{"formula": "reaction Co(tmeda)Cl2(g) + 3/2 Si2H6(g) → CoSi2(s) + tmeda(g) + SiCl2(g) + 9/2 H2(g)", "case": "tmeda: tetramethylethylenediamine", "xc": "r2SCAN+rVV10//rev-vdW-DF2", "remark": "this method missed its lab check, putting depositions too far uphill", "ΔE_el for the reaction [eV]": -0.25, "ΔG at 200 °C with each gas at 1 bar [eV]": -2.65, "ΔG at 300 °C with each gas at 1 bar [eV]": -3.09, "ΔG at 400 °C with each gas at 1 bar [eV]": -3.53}
{"formula": "amorphous InGaZnO4 (a-InGaZnO4)", "case": "O atom (bonded to 2 In, 1 Ga and 1 Zn; 2.47 Å from the defect) at interstitial H (charge -1; as H on metal; nearest metals Ga at 1.8 Å, In at 2.0 Å, Ga at 2.9 Å, In at 2.9 Å and In at 3.0 Å)", "xc": "r²SCAN", "remark": "such values missed their lab check; a learned potential made the glass; usually not the lowest form at this charge", "C_Q(¹⁷O) [MHz]": -3.33, "asymmetry parameter of the nuclear quadrupole interaction": 0.34}
{"formula": "Ta(CH3O)N_ad on N-term. ε-TaN(10-11)", "xc": "r2SCAN+rVV10//rev-vdW-DF2", "remark": "the same calculation in rev-vdW-DF2 missed its lab check", "reaction energy of formation from solid tantalum and the gases CH4, H2O, NH3 and H2 [eV]": -1.64}
{"formula": "4H-SiC(0001), with one OH on each top Si atom", "case": "ordered monolayer of the aminosilane C22H49NSi (O-H* + R-SiMe2(NMe2) → O-SiMe2R* + HNMe2, R = octadecyl), coverage 2.44 molecules nm⁻², 1 per surface cell", "xc": "rev-vdW-DF2", "remark": "not checked against measurements; on the hexagonally stacked one of this polytype's two terraces", "monolayer formation energy per molecule from the uncoated substrate and the vapor (negative values favorable) [eV]": -1.40, "energy change per unit area on reaction of the gas with the uncoated surface (negative if energy is released) [eV/nm²]": -3.4}
{"formula": "Cl-transfer step from adsorbed BCl3 to the Mo(110) surface, BCl3* → BCl2* + Cl*", "xc": "rev-vdW-DF2", "length of the breaking Cl-B bond in the transition state [Å]": 2.14, "rigid-slab imaginary frequency at the first-order saddle point, given as a positive number [cm^-1]": 212, "net atomic Bader charges summed over the adsorbate in the transition state [e]": -0.97, "ZPE correction to the forward barrier [eV]": -0.02}
{"formula": "[Fe(C5HF6O2)(H2O)4]²⁺ in aqueous solution", "case": "octahedral, sextet, ligand bound by 2 carbonyl O; ligand, in any protonation state: hexafluoroacetylacetonate", "xc": "B3LYP-D4/C-PCM with no outer waters", "largest harmonic wavenumber [cm^-1]": 3803}
{"formula": "wurtzite AlN with Ca on 8.33% of the cation sites and Si on 8.33% of the cation sites", "case": "(0001) film at +2% biaxial strain, one quasi-random Al40Ca4Si4N48 cell", "xc": "r2SCAN+rVV10", "remark": "this method missed its lab check", "thickness coupling coefficient kt² [%]": 12.3}
{"formula": "baddeleyite-type HfO2", "case": "nitrogen at the oxygen position paired with nitrogen at the oxygen position (NO–NO), charge +1, at a 3-fold site of O, C1 symmetry, local vibrational mode: the only one, mainly a stretch of N-N", "xc": "r²SCAN", "fractional contribution to the mode's kinetic energy from the defect's other nitrogen atom": 0.51, "fractional contribution of one of the defect's two nitrogen atoms to the kinetic energy of the mode": 0.49}
{"formula": "amorphous Al2O3 with 7.2 OH per 100 Å² of surface", "case": "reaction O-H* + Mo(NtBu)2(NMe2)2 → O-Mo(NtBu)2(NMe2)* + HNMe2 (Mo(NtBu)2(NMe2)2 = bis(tert-butylimido)bis(dimethylamido)molybdenum) at a full inhibitor layer of (dimethylamino)trimethylsilane (bound by SiMe3(NMe2) + H* → SiC3H9* + C2H7N; 2.7 per nm²), in-plane cell area 1.11 nm²", "xc": "r2SCAN+rVV10", "remark": "not checked against measurements; crowded by its periodic images; one patch of a glass that a learned potential made; the slab has a lower form", "transition-state energy relative to the adsorbed state [eV]": 2.92}
{"formula": "aluminum-doped Hf0.5Zr0.5O2 in the polar Pca2_1 phase, Al on 6.25% of cation sites with compensating V_O on 1.56% of O sites", "case": "coherently strained (001) film, -3% biaxial, disorder represented by one Hf15Zr15Al2O63 quasirandom cell, single ferroelectric domain, 1-axis long, 3-axis parallel to the fluorite-referenced polarization", "xc": "r2SCAN+rVV10", "remark": "not checked against measurements", "stress-form piezoelectric constant (e33) [C/m²]": -0.21, "stress-form piezoelectric constant (e31) [C/m²]": -0.34, "stress-form piezoelectric constant (e32) [C/m²]": -1.61, "stress-form piezoelectric constant (e15) [C/m²]": 0.06, "stress-form piezoelectric constant (e24) [C/m²]": 1.01}
{"formula": "uncovered (111) face of iridium", "case": "surface Ir atom (bonded to 9 Ir, and to Zr of the adsorbate; 0.1 Å above the adsorbate-free surface's top heavy atom) beside reacted ZrCp(NMe2)3 (split into C9H17N2Zr (on Ir) and C2H6N (on Ir)), adsorption density 0.98 nm⁻²", "xc": "r2SCAN+rVV10", "remark": "other products may be lower", "length of the shortest iridium–iridium bond [Å]": 2.66, "longest Ir–Ir bond [Å]": 2.84, "d(Ir–Zr_ads) [Å]": 2.70}
{"formula": "methylated amorphous SiO2 (a model of SiOCH), with 2.8 Si-CH3 and 1.4 OH per nm²", "case": "bis(ethylcyclopentadienyl)ruthenium adsorbed on a full inhibitor layer of octylphosphonic acid (bound by OctPO3H2 + OH* → PC8H18O3* + H2O; 0.7 per nm²), 1.45 nm² cell, gas at 10 Pa", "xc": "transition-state theory on rev-vdW-DF2//r2SCAN+rVV10", "remark": "not checked against measurements; one patch of a glass that a learned potential made; the slab may have a lower form; with estimated vibrations", "log₁₀ of the equilibrium fractional surface coverage of the undissociated molecule at 250 °C, reactions excluded": -7.3}
{"formula": "adsorbed cyclo-C(CH2CH2)CHCHCHCHCH on the (10-15) surface of ruthenium", "xc": "rev-vdW-DF2", "net QTAIM charge on the adsorbate [e]": -0.44, "ΔΦ_ads at an area of 1.35 nm² per adsorbate [eV]": -0.60, "harmonic ν_max of the adsorbate [cm^-1]": 3089}
{"formula": "Te–Pt pair (neutral atoms, isolated)", "case": "lowest-energy electronic solution found, vs. two non-interacting atoms", "xc": "scalar-relativistic ωB97M-V", "remark": "not checked against measurements; lacks spin-orbit coupling, which matters here", "pair interaction energy at an interatomic distance of 2 Å [eV]": -1.000, "pair interaction energy at an interatomic distance of 2.2 Å [eV]": -2.925}
{"formula": "gas-phase dissociation triazole⁺ → C2H2N3⁺ (SMILES C1=NC=N[N]1) + H", "case": "parent molecule: 1,2,4-triazole", "xc": "ωB97M-V//ωB97X-D3(BJ)", "remark": "not checked against measurements; a ground state's spin is unsure", "fragmentation energy at 0 K [eV]": 5.03}
{"formula": "Al3Ni5", "sg": "Cmmm", "case": "a < b setting", "xc": "GGA-PBEsol", "remark": "not checked against measurements", "Schottky formation energy per f.u. (isolated vacancies) [eV]": 9.74, "antisite defect pair formation energy in the dilute limit, without binding energy [eV]": 0.88, "Ni Frenkel defect formation energy per pair, non-interacting limit [eV]": 4.70, "Al Frenkel defect formation energy per pair, non-interacting limit [eV]": 5.95}
{"formula": "gaseous InHMe2", "case": "name: hydridodimethylindium", "xc": "ωB97M-V//ωB97X-D3(BJ)", "remark": "not checked against measurements", "vertical IE [eV]": 9.36, "first adiabatic ionization energy [eV]": 8.38, "adiabatic electron affinity (AEA) [eV]": 0.28, "anion VDE [eV]": 0.97}
{"formula": "freestanding ZrO2 membrane with (100) faces and 6 cation layers, derived from the antipolar orthorhombic Pbca polymorph", "case": "bare surfaces, 1 × 2 lateral supercell, indices for lattice parameters 10.1, 5.3 and 5.1 Å", "xc": "one-shot HSE06 on r2SCAN+rVV10 orbitals and geometries", "remark": "this method missed its lab check; the k-mesh can miss a band edge", "ionisation energy from the bulk band edge (mean of both faces) [eV]": 8.52}
{"formula": "amorphous MoO3 with 4.1 OH per nm² (a model of molybdenum's native oxide)", "case": "reaction [C2H5O]* + Hf(NMe2)4 → NMe2* + [C2H5O]Hf(NMe2)3 (Hf(NMe2)4 = tetrakis(dimethylamido)hafnium) at a full inhibitor layer of ethanol (bound by EtOH + OH* → C2H5O* + H2O; 3.4 per nm²), less one molecule per cell,, 1.46 nm² cell", "xc": "rev-vdW-DF2//r2SCAN+rVV10", "remark": "not checked against measurements; a higher saddle may lie on the way; a structure isn't fully relaxed; from a constrained structure, not a true saddle; its electronic state is in doubt; one patch of a glass that a learned potential made", "transition-state energy relative to the adsorbed state [eV]": 0.31}
{"formula": "the gas-phase ion-pair formation e⁻ + SbMe2(SMe) → SbMe2⁺ + SMe⁻ + e⁻", "xc": "B2GP-PLYP-D3(BJ)//ωB97X-D3(BJ)", "remark": "not checked against measurements", "thermochemical threshold at 0 K [eV]": 8.28}
{"formula": "reaction Co(CH2CHCH2)(CO)3* → Co(CH2CHCH2)(CO)2* + CO* on Co/Si-terminated CoSi(100) precovered with 3.8 CO per nm²", "case": "slab cell with a surface area of 1.56 nm²", "xc": "RPBE//rev-vdW-DF2", "remark": "the barrier may be too high, as the path starts above the reactants' lowest state; an earlier saddle may be higher", "activation energy (E_a) relative to the adsorbed reactant state [eV]": 0.11, "E_TS relative to the gas-phase reactant [eV]": 0.16}
{"formula": "Ge", "sg": "Fd-3m", "case": "in compression along [100], other stresses relaxed", "xc": "r²SCAN", "relative volume change at 0.8% compressive strain [%]": -0.4, "relative volume change at 2% compressive strain [%]": -0.9, "relative volume change at 4% compressive strain [%]": -1.8, "relative volume change at 6% compressive strain [%]": -2.6, "relative volume change at 8% compressive strain [%]": -3.3, "relative volume change at 10% compressive strain [%]": -4.0}
{"formula": "ZrSi2-type LuGe2", "case": "r2SCAN-relaxed structure, c < a < b", "xc": "HSE06 + Boltzmann transport with a constant mean free path", "remark": "not checked against measurements", "transverse Lorentz-force magnetoresistance Δρ/ρ (mean over three axes, B × MFP = 100 T nm) [%]": 2.0, "transverse Lorentz-force magnetoresistance Δρ/ρ (mean over three axes, B × MFP = 1000 T nm) [%]": 46, "three-axis-averaged longitudinal orbital magnetoresistance at Bλ = 100 T·nm [%]": 0.93, "three-axis-averaged longitudinal orbital magnetoresistance at Bλ = 1000 T·nm [%]": 19}
{"formula": "MgO", "sg": "Fm-3m", "case": "oxygen divacancy (VO–VO), charge +1, spin 1/2, about D2h symmetry, nucleus: O with 6 Mg at 2.05 to 2.12 Å, 2.09 Å from the atom with the most spin, mean of 4 alike", "xc": "r2SCAN on HSE06 geometries", "e²qQ/h for ¹⁷O [MHz]": -0.41, "spin-up minus spin-down electron count in the atom's Voronoi cell [electrons]": 0.011}